Calculated properties

formula  symmetry  system  method  remark  result
Zr4GeSi  P4/mcc  (101) surface, 6.2 Å film  hybrid DFT (HSE06)  -  mean density of states in a window of roughly ±0.2 eV centred on EF 0.586 states/eV per atom
ZrHf2S4Se2  P1, triclinic  Sb on the Zr site (Sb_Zr), 1 in 4  PET-OMat-S+D3(BJ) (machine-learned potential)  -  substitution energy 4.21 eV
fergusonite TaGdO4  C2/c, monoclinic  Pb on the Ta site (Pb_Ta), 1 in 4  DFT (r2SCAN)  -  M_tot per cell 27 μB; max. atomic spin moment ms 6.924 μB
palladium nickel nitride (Pd2Ni6N)  Fm-3m, cubic  -  MGGAC  -  mean density of states in a window of roughly ±0.2 eV centred on EF 1.251 states/eV per atom
Ba2Ca2PBiO  I4mm  neutral Ca interstitial, 35-atom cell  DD-r2SCANH  doubtful: a hybrid seldom loses a moment, so this one has probably kept a false state from its start  computed maximum gap around the Fermi energy 0.854 eV; M_tot per cell 0.000 μB; max. atomic spin moment ms 0.001 μB
Ti2Co2Cu  P4/mbm  (101) surface, 10.5 Å film  HISS  doubtful: it includes the strain energy of another functional's geometry  surface energy per unit area 2.53 J/m^2
Mg4Rh2Ag3  P-3m1  (10-10) surface, 7.7 Å film  DFT (PBEsol)  -  mean density of states in a window of roughly ±0.2 eV centred on EF 0.441 states/eV per atom
strontium nickel silicide (Sr2NiSi3)  Pmm2, orthorhombic  Co on the Ni site (Co_Ni), 1 in 4  hybrid DFT (HSE06)  -  substitution energy 1.37 eV
intermetallic Fe3CoNi (11-20) surface  R3m, rhombohedral  4.9 Å film  DFT (PBEsol)  not the ground state  computed energy band gap 0.00 eV
AlB2-type NbB2  P6/mmm  -  vdW-DF-cx  -  mean density of states in a window of roughly ±0.4 eV centred on EF 0.350 states/eV per atom
Ta5WRu4  P4/mmm  (110) surface, 9.0 Å film  DFT (r2SCAN)  -  work function 4.64 eV
LiNbO2  P63/mmc  Au substituting for Nb, 1 in 8  MGGAC  -  M_tot per cell 1.999 μB; max. atomic spin moment ms 0.344 μB